crystal & system & functional & remark & result \\
\hline
gaseous GaMe2F & name: fluorodimethylgallium & B2GP-PLYP-D3(BJ)//ωB97X-D3(BJ) & not checked against measurements & first adiabatic ionization energy 9.54 eV; EA_ad 0.15 eV; VDE (anion) 1.11 eV \\
gaseous GeBr2I2 & name: dibromodiiodogermane & ωB97M-V//ωB97X-D3(BJ) & not checked against measurements & first adiabatic ionization energy 9.41 eV; EA_ad 2.53 eV \\